First-principles data

formula; symmetry; system; method; remark; result
Al5Ga2InN8; P-4m2; V(Ga)⁰ defect, periodic cell with 32 atoms; PBEsol+SOC; -; "net spin moment of the cell 3 μB; largest spin moment on one atom 0.456 μB; largest orbital moment on one atom, in size 0.001 μB"
Pd7SnP2; Fmmm; Au substituting for Pd (12-fold site), 1 in 21; WC; -; density of states within about 0.4 eV of the Fermi level 0.451 states/eV per atom
Al5MgPt; P4/mmm; Zn(Al) defect (11-fold site), 1/20 substitution; PET-OMat-S (machine-learned potential); -; substitution energy 0.2 eV
IrO8V2W; Imm2; -; EV93; -; "density of states within about 0.4 eV of the Fermi level 0.308 states/eV per atom; spin polarisation near the Fermi level 63.77 %; largest spin moment on one atom 1.406 μB"
PbSnSTe; P21/m; -; DFT-r2SCAN; doubtful; mean electron effective mass 0.18 m_e
beta-Cu3Ti; -; -; PET-MAD-S 1.6 (machine-learned potential); -; volume 13 Å³/atom
Ba2CuPt; R3m; K(Ba) defect (site 1 of 2), 1/14 substitution; MACE-MPA-0 (machine-learned potential); -; substitution energy 0.8 eV
PtRh3; Pm-3m; N(i)⁰ defect, periodic cell with 32 atoms; HISS; -; density of states within about 0.4 eV of the Fermi level 0.998 states/eV per atom
Ga2N8Sn3Zn3; P-4; -; PET-MAD-S 1.6+D3(BJ) (machine-learned potential); -; formation energy -0.3 eV/atom
Cd3Pb4S5Te2; Cm; -; DFT (LDA); doubtful: it includes the strain energy of another functional's geometry; formation energy -0.5 eV/atom
Pb; I41/amd; -; DFT-HSE06; doubtful: the k-mesh, or the interpolation on it, may be too coarse; density of states within about 0.4 eV of the Fermi level 0.570 states/eV per atom
Hf2In4Ga; P4/mbm; -; PET-OMAD-S (machine-learned potential); -; formation energy -0.2 eV/atom